First-principles data

Formula, Case, Method, Remark, ¹⁷O QCC (C_Q) [MHz]
amorphous InGaZnO4 with a low mass density of 5.24 g cm⁻³, "O atom (bonded to 3 In and 1 Ga; 3.23 Å from the defect) at an O vacancy (charge 0; the missing O was bonded to 2 Ga and 1 Zn; nearest metals Zn at 1.5 Å, Ga at 1.5 Å, Ga at 2.6 Å, In at 3.3 Å and In at 3.8 Å)", HSE06 on r2SCAN geometries, such values missed their lab check; a learned potential made the glass; includes a lasting rearrangement of the glass, 2.07
amorphous In-Ga-Zn-O (In:Ga:Zn = 5:1:3), "O atom (bonded to 3 In and 1 Zn; 3.99 Å from the defect) at interstitial H (charge -1; as H on metal; nearest metals In at 1.9 Å, In at 1.9 Å, In at 2.5 Å, In at 2.8 Å and Zn at 3.3 Å)", LAK on r2SCAN geometries, such values missed their lab check; a learned potential made the glass; usually not the lowest form at this charge, 2.68
amorphous In-Ga-Zn-O (In:Ga:Zn = 1:1:2), "O atom (bonded to 1 Ga and 2 Zn; 3.96 Å from the defect) at an O vacancy holding one H (charge +1; as H on metal; the missing O was bonded to 1 In, 1 Ga and 2 Zn; nearest metals In at 2.0 Å, Zn at 2.3 Å, Zn at 2.4 Å, Ga at 2.7 Å and Zn at 3.5 Å)", HSE06 on r2SCAN geometries, such values missed their lab check; a learned potential made the glass; includes a lasting rearrangement of the glass, 5.06
amorphous In-Ga-Zn-O (In:Ga:Zn = 2:1:1), "O atom (bonded to 1 In and 3 Zn at 1.91 to 2.19 Å), defect-free, quenched sample 7", HSE06 on r2SCAN geometries, such values missed their lab check; a learned potential made the glass, 3.41